Computed values

Task: estimate the r²SCAN+rVV10 result for a freestanding Hf0.5Zr0.5O2 membrane with (001) faces and 6 cation layers, derived from the monoclinic P21/c polymorph (Hf and Zr in alternate planes, 2×1 cell, bare, doped with 1 Mg for Hf and 1 O vacancy per 53 Å² cell, dopants in the middle layers) (remark: not checked against measurements; its sign can depend on which middle layer the dopants took).
Answer: doping-induced change in the work function difference between faces (initially higher vacuum-level face minus initially lower) 0.29 eV

Task: estimate the LDA on r²SCAN+rVV10 geometries result for an isolated slab with 6 metal-atom layers built from bulk ferroelectric Pca21 HfO2 in the (111) orientation (polar axis c, 1×2 cell, with 2 × (OH⁻ added on the positive face and H⁺ added on the negative face), doped with 2 Y for Hf and 1 O vacancy per 90 Å² cell, dopants in the middle layers) (remark: not checked against measurements; sensitive to the arrangement of H; its sign can depend on which middle layer the dopants took).
Answer: ΔE_vac(doped) − ΔE_vac(undoped) with ΔE_vac taken as positive minus negative polar face -0.40 eV